DFT results

When Al(CH3)3F adsorbed on the Al-terminated Al3Ti(110) surface is calculated with rev-vdW-DF2 (remark: this method missed its lab check), the formation energy (against Al(s), CH4(g), HF(g) and H2(g)) is -0.51 eV.

When the Rh vacancy on fcc Rh(110) (in a larger cell of 160 sites, ideal cut) is calculated with DFT-PBEsol (remark: not checked against measurements), the formation energy (against the bulk) is 0.60 eV.

When MoHCp adsorbed on Mo/N-terminated β-Mo2N(001) is calculated with optB88-vdW//rev-vdW-DF2 (remark: the same calculation in rev-vdW-DF2 missed its lab check), the formation energy (against Mo(s), CH4(g) and H2(g)) is 4.30 eV.

When SiF2I on δ-Ni2Si(100), Ni-terminated, in the b < a < c axis setting is calculated with r2SCAN+rVV10//rev-vdW-DF2 (remark: the same calculation in rev-vdW-DF2 missed its lab check; a bond is so stretched that an adsorbate may be little more than its pieces), the formation energy (against HF(g), SiH4(g), HI(g) and H2(g)) is -5.56 eV.

We ran RPBE//rev-vdW-DF2 on cyclo[CCHCHCHCH] adsorbed on Ru/Si-terminated CsCl-type RuSi(110) (remark: the same calculation in rev-vdW-DF2 missed its lab check) and found that its formation energy (against CH4(g) and H2(g)) is 7.32 eV.

We ran RPBE on r2SCAN geometries on a vacancy of Ta in amorphous Ta4N (mean over sites) (remark: not checked against measurements; a learned potential made the glass; sites were chosen for an easy hop of the host's atom) and found that its formation energy (against bulk Ta) is 2.77 eV.

When Ti(CH3)(NH2)Cl3* on N/Ti-terminated TiN(100) is calculated with RPBE//rev-vdW-DF2 (remark: the same calculation in rev-vdW-DF2 missed its lab check), the formation energy (against Ti(s), CH4(g), HCl(g), NH3(g) and H2(g)) is -4.71 eV.

When a vacancy on the hcp Ru(10-11) surface (ideal cut, lowest-energy termination) is calculated with DFT-PBEsol (remark: not checked against measurements), the formation energy (against the bulk) is 1.34 eV.

We ran optB88-vdW//rev-vdW-DF2 on Mo(CH3NCH2) adsorbed on the Si-terminated Mo3Si(110) surface (remark: the same calculation in rev-vdW-DF2 missed its lab check) and found that its formation energy (against Mo(s), CH4(g), NH3(g) and H2(g)) is 2.12 eV.

We ran DFT-r2SCAN on nitrogen incorporated in place of oxygen in an amorphous Ga-Zn-O network (Ga-to-Zn ratio of 1 to 5) (at an O site originally bonded to Ga at 1.80 Å, Ga at 1.82 Å, Zn at 1.96 Å, Fermi level at the conduction band minimum, against ½N2 and ½O2) (remark: a learned potential made the glass; not checked against measurements, and a related check on crystals missed; one site in one model) and found that its formation energy (charge -1) is 4.17 eV.

When V_O near the SiO2/Si3N4 interface (0.2 Å into the amorphous Si3N4 from interface 1, at a site bonded to 2 Si, Fermi level at the VBM of amorphous Si3N4, against O2 molecules) is calculated with DFT-HSE06 (remark: one site in one model; not checked against measurements), the formation energy (charge 0) is 5.11 eV.

When interstitial H near the interface of amorphous HfO2 on monolayer MoS2 (0.2 Å into the amorphous HfO2 from interface 1, bonded to 1 O at charge +1, bonded to 1 Hf at charge -1, Fermi level at the VBM of monolayer MoS2, against H2 molecules) is calculated with HISS (remark: one site in one model; not checked against measurements), the formation energy (charge +1) is -2.77 eV and the formation energy (charge -1) is 3.05 eV.

We ran DD-PBE0 on F occupying the oxygen site in underdense a-InGaZnO4 (ρ = 5.53 g cm⁻³) (mean over sites, Fermi level at the conduction band minimum, against ½F2 and ½O2) (remark: a learned potential made the glass; not checked against measurements; some of its traps are shallow in r2SCAN, and may ionise in a larger cell) and found that its formation energy (charge -1) is -0.28 eV.

When CH2OH adsorbed on the Mo(110) surface precovered with 10.7 × 10^14 F atoms/cm² (1.12 nm² cell) is calculated with r2SCAN+rVV10//rev-vdW-DF2 (remark: the same calculation in rev-vdW-DF2 missed its lab check on clean surfaces; the layer rearranges into a higher form than its reference, and a lower one may exist; the layer has a lower arrangement that the search missed), the formation energy (against CH4(g), H2O(g) and H2(g)) is 0.72 eV and the change in adsorption energy from the clean surface (positive if weaker) is 0.25 eV.

We ran optB88-vdW//rev-vdW-DF2 on a single adsorbed Pt atom on Si-terminated PtSi(011), cell axes ordered b < a < c (remark: the same calculation in rev-vdW-DF2 missed its lab check) and found that its formation energy (against Pt(s)) is 0.49 eV.

We ran HSE06 (relaxed in HSE06) on O-site vacancy in 5:1 In:Zn amorphous oxide (cation atomic ratio) (mean over sites, Fermi level at the conduction band minimum, against ½O2) (remark: a learned potential made the glass; not checked against measurements) and found that its formation energy (charge +2) is 2.08 eV.

When CHCHCCHCH adsorbed on Al-terminated θ-CuAl2(001) is calculated with rev-vdW-DF2 (remark: this method missed its lab check), the formation energy (against CH4(g) and H2(g)) is 5.29 eV.

We ran DFT-HSE06 on the N_O defect in a-In-Ga-Zn-O with a cation ratio of In:Ga:Zn = 2:1:1 (mean over 3 sites with 2 In + 2 Zn around the defect's anion, Fermi level at the conduction band minimum, against ½N2 and ½O2) (remark: a learned potential made the glass; not checked against measurements, and a related check on crystals missed) and found that its formation energy (charge -1) is 3.91 eV.

We ran DD-PBE0 on the N_O defect in a-In-Ga-Zn-O with a cation ratio of In:Ga:Zn = 1:3:2 (at an O site originally bonded to Ga at 1.84 Å, Zn at 1.88 Å, In at 2.22 Å, Fermi level at the conduction band minimum, against ½N2 and ½O2) (remark: a learned potential made the glass; not checked against measurements, and a related check on crystals missed; one site in one model) and found that its formation energy (charge +1) is 6.76 eV and its formation energy (charge -1) is 2.65 eV.

When CH3CH2C/Ir(111) is calculated with r2SCAN+rVV10//rev-vdW-DF2 (remark: the same calculation in rev-vdW-DF2 missed its lab check), the formation energy (against CH4(g) and H2(g)) is 1.29 eV.

We ran HISS on a water molecule taken up intact or as two OH groups by an amorphous oxide of indium, gallium and zinc in the atomic ratio 2:3:1 (at a site beside a void where it rests at charge 0 as a whole molecule, with O bonded to In at 2.26 Å, Fermi level at the conduction band minimum, against water vapour) (remark: a learned potential made the glass; not checked against measurements, and a related check on crystals missed; without dispersion; one site in one model) and found that its formation energy (charge 0) is -0.24 eV.

When interstitial O in amorphous In-Ga-Zn oxide (In:Ga:Zn = 4:1:1) (at a site where it rests at charge 0 as a peroxide ion, with O bonded to In at 2.12 Å, In at 2.29 Å, and O bonded to Ga at 2.07 Å, In at 2.17 Å, In at 2.49 Å, Fermi level at the conduction band minimum, against ½O2) is calculated with HSE06 (relaxed in HSE06) (remark: a learned potential made the glass; not checked against measurements, and a related check on crystals missed; one site in one model), the formation energy (charge 0) is 0.73 eV and the formation energy (charge -1) is 0.17 eV.

We ran r2SCAN+rVV10//rev-vdW-DF2 on Mo(N(CH3)2)3 adsorbed on Si-terminated hexagonal MoSi2(10-11) (remark: the same calculation in rev-vdW-DF2 missed its lab check) and found that its formation energy (against Mo(s), CH4(g), NH3(g) and H2(g)) is 4.71 eV.

We ran HSE06 (relaxed in HSE06) on interstitial Cl in amorphous In-Ga-Zn oxide (In:Ga:Zn = 4:2:3) (at a site where it rests at charge -1 as a chloride ion, with Cl bonded to Zn at 2.39 Å, Zn at 2.44 Å, Zn at 2.54 Å, Fermi level at the conduction band minimum, against ½Cl2) (remark: a learned potential made the glass; not checked against measurements; one site in one model) and found that its formation energy (charge -1) is -0.65 eV.